GaCuTeSe (I212121), temperature: 300 by Boltzmann equation in PET-MAD, on a structure that the potential relaxed and DFT didn't => mean lattice thermal conductivity at 300 K by the Boltzmann equation in a learned potential 7.18 W/(m K), lattice thermal conductivity in its best direction at 300 K by the Boltzmann equation in a learned potential 7.37 W/(m K), lattice thermal conductivity in its worst direction at 300 K by the Boltzmann equation in a learned potential 7.00 W/(m K), ratio of the best direction's lattice thermal conductivity to the worst's at 300 K by the Boltzmann equation in a learned potential 1.05, mean lattice thermal conductivity with one isotope of each element at 300 K by the Boltzmann equation in a learned potential 7.26 W/(m K), mean width of the phonons, as a share of their frequency, at 300 K by the Boltzmann equation in a learned potential 1.53 %